DFT results

Calculations on a surface Hf atom (bonded to 6 O, and to O of the adsorbate; 1.1 Å below the adsorbate-free surface's top heavy atom) beside reacted SOCl2 (split into ClOS (on Hf and O) and Cl (on Hf)) on clean (-111) face of HfO₂ in the monoclinic phase (areal coverage of 0.76 per square nanometer) with r²SCAN ΔSCF on r²SCAN+rVV10 geometries (remark: its lab check passed, but had no case like this; its calibration, in a metal, may not carry over; other products may be lower; less sure for a transition metal in a compound) yield a Hf 4f7/2 core-level binding energy (CLBE, from the surface's pre-adsorption vacuum level, aligned to one measured peak) of 21.80 eV.